crystal & symmetry & functional & lowest optical phonon frequency at Γ (imaginary shown as negative) [1/cm] \\
\hline
Zr3In & P6_3/mmc & DFT-LDA & 79.48 \\